Calculated properties

Calculations on La₂FeAlO₆ [P4/mmm] (at a pressure of 8 GPa) with GGA-PBE yield a density of states within about 0.2 eV of the Fermi energy of 0.244 states/eV per atom and a spin polarization near the Fermi level of -57.32 %.
With r²SCAN, we obtain for NbWS₃Te [P3m1] a density of states within about 0.2 eV of the Fermi energy of 0.458 states/eV per atom.
Calculations on Fe6PtNi [P4/mmm] (-2.25% biaxial strain in the (110) plane) with DFT-LDA yield a density of states within about 0.2 eV of the Fermi energy of 1.075 states/eV per atom, a spin polarization near the Fermi level of -52.37 % and a maximum atom-resolved spin moment of 2.629 μ_B.
Calculations on HfZr2N3 [P-3m1] with GGA-PBEsol yield a density of states within about 0.2 eV of the Fermi energy of 0.300 states/eV per atom.
With GGA-PBEsol, we obtain for WReO₆ [P4/mmm] a density of states within about 0.2 eV of the Fermi energy of 0.166 states/eV per atom.
Calculations on CrRh3 [Pm-3m] with GGA-PBE yield a density of states within about 0.2 eV of the Fermi energy of 0.996 states/eV per atom, a mean Fermi speed of 4.560 10⁵ m/s, a spin polarization near the Fermi level of 35.60 % and a maximum atom-resolved spin moment of 1.817 μ_B.
Calculations on zirconium carbide [Fm3̄m] (constrained to the TiC lattice) with SCAN yield a density of states within about 0.2 eV of the Fermi energy of 0.114 states/eV per atom.
Calculations on Pt₅TlPb [P4/mmm] with BLYP yield a density of states within about 0.2 eV of the Fermi energy of 0.438 states/eV per atom.